Computed values

formula	space group	case	theory	remark	result
gas-phase dissociative electron attachment e⁻ + SiHMeCl2 → SiMeCl2 + H⁻	-	-	ωB97M-V//ωB97X-D3(BJ)	not checked against measurements	thermochemical threshold energy at 0 K 3.19 eV
hydroxylated monoclinic HfO₂(1̄11) surface (2.3 terminal OH/nm², 2.3 bridging OH/nm²)	-	C atom (bonded to 2 H, O and C) of intact adsorbed EtOH, surface concentration Γ = 0.76 nm⁻²	r2SCAN ΔSCF on r2SCAN+rVV10 geometries	not checked against measurements	core-level C 1s binding-energy shift (relative to C bonded to 2 H, O and C in gaseous EtOH) -0.82 eV; initial-state part of the C 1s shift (relative to C bonded to 2 H, O and C in gaseous EtOH) 0.58 eV; final-state (screening) part of the C 1s shift (relative to C bonded to 2 H, O and C in gaseous EtOH) -1.40 eV
amorphous InGaZnO₄ quenched at 3 K/ps	-	In atom (neighbours O at 2.15, 2.16, 2.19, 2.19, 2.26 and 2.35 Å; nearest metal In at 3.30 Å; 4.85 Å from the defect) at an O vacancy (charge +1; the missing O was bonded to 1 In, 1 Ga and 2 Zn; nearest metals In at 1.7 Å, Ga at 2.0 Å, Zn at 2.3 Å, Zn at 2.6 Å and Ga at 3.5 Å)	LAK on r2SCAN geometries	a learned potential made the glass; this form is never the stable one in HSE06	net s spin on the atom (in its PAW sphere) 0.002 electrons; net p spin on the atom (in its PAW sphere) 0.000 electrons; net d spin on the atom (in its PAW sphere) 0.000 electrons
Ru (ruthenium)	P6₃/mmc	Ti substituting for Ru at the basal ⟨a⟩ edge dislocation, slip vector 1/3⟨11-20⟩, slip plane (0001), line sense along ⟨1-100⟩, linear defect density 1 per 9.3 Å	PBEsol	the same calculation in r2SCAN missed its lab check in other metals	binding energy to the dislocation (positive if they attract) 1.14 eV
Si-substituted ZnO (P63mc, Zn-site dopant fraction 6.25%, dopant concentration 2.6×10²¹ cm⁻³)	-	neutral dopants arranged periodically, fixed undoped r2SCAN cell, without spin-orbit interaction	LAK on r2SCAN geometries	the same calculation in HSE06 missed its lab check	calculated change in the band gap on doping (between the host-like band edges) -0.293 eV
clean and atomically smooth fcc Rh(331) surface	-	primitive surface unit cell	r2SCAN	-	relaxation of the top interlayer spacing (negative if it contracts) -9.3 %
Mg-Zr co-doped wurtzite Al₀.₇₅Sc₀.₂₅N with 8.33% Mg and 8.33% Zr on the cation sites	-	zero pressure, one Al₂₈Sc₁₂Zr₄Mg₄N₄₈ SQS, single-domain state	r2SCAN	not checked against measurements	elastic constant C11 292 GPa; elastic constant C12 142 GPa; elastic constant C13 129 GPa; elastic constant C33 193 GPa; elastic constant C44 98 GPa
a single Ru adatom on bare InP(110)	-	including any reaction with the surface	HSE06+D3(BJ)//r2SCAN+rVV10	the same calculation in r2SCAN+rVV10 missed its lab check; an atom lies within the surface; it reacts with the surface, and a lower structure may well be missing	binding energy against the free atom (positive if bound) 3.72 eV